DFT results

Within DFT (PBEsol), tetragonal Ni2KS2 (#139) is found to have a c33 of 60.31 GPa, a c44 of 24.62 GPa, a Poisson's ratio ν_H in the Hill approximation of 0.276, a longitudinal sound speed in the polycrystalline material of 4.520 km s⁻¹, a transverse sound velocity v_t of the polycrystalline aggregate of 2.515 km s⁻¹ and a Debye temperature derived from elastic moduli of 323.3 K.